Computed values

- interstitial H in a stack of monoclinic HfO2(010) between Mo(110) electrodes, 3.2 Å inside the electrode from interface 1, 9.4×10¹³ per cm²: PBEsol (remark: one site in one model) Q_Bader(H) -0.49 e
- H interstitial in an Mo(110)-electroded amorphous Al₂O₃ stack, 2.7 Å inside the electrode from interface 1, 8.9×10¹³ per cm²: PBEsol (remark: one site in one model) Q_Bader(H) -0.49 e
- orthorhombic Sb2Se3 (Pnma), H on Se's site, on the 4c site with 3 Sb neighbours at a mean 2.87 Å: r2SCAN+rVV10 Bader charge of the H atom in charge state +1 -0.34 e, Bader charge of the H atom in charge state -1 -0.35 e
- cubic calcium difluoride, hydrogen interstitial (Hᵢ): r2SCAN Bader charge of the H atom in charge state +1 0.71 e, Bader charge of the H atom in charge state -1 -0.69 e
- monoclinic zirconium(IV) oxide (P2₁/c), hydrogen interstitial (Hᵢ): r2SCAN Bader charge of the H atom in charge state +1 0.59 e, Bader charge of the H atom in charge state -1 -0.50 e
- tetraboron carbide (Cm), hydrogen interstitial (Hᵢ): r2SCAN Bader charge of the H atom in charge state +1 -0.70 e, Bader charge of the H atom in charge state -1 -0.66 e
- H_i in a supercell of m-HfO₂(001) between TaC(001) electrode slabs, 3.8 Å inside the electrode from interface 2, 7.5×10¹³ per cm²: LAK (remark: one site in one model) Q_Bader(H) -0.21 e
- cubic scandium sesquioxide (Ia3̄), hydrogen substituting for oxygen (HO): r2SCAN Bader charge of the H atom in charge state +1 -0.71 e, Bader charge of the H atom in charge state 0 -0.84 e, Bader charge of the H atom in charge state -1 -0.87 e